DFT results

r2SCAN with HSE06 band edges run on Au2O3 in Fdd2, interstitial Au finished: ε(2+/1+) − Ev = 0.66 eV, Ec − ε(2+/1+) = 1.85 eV, ε(1+/0) − Ev = 1.86 eV, Ec − ε(1+/0) = 0.65 eV
DD-RSH-CAM run on Sr(SCN)2 in C2/c, substitutional fluorine on the sulfur site (F_S) finished: ε(1+/1−) − Ev = 2.01 eV, Ec − ε(1+/1−) = 4.51 eV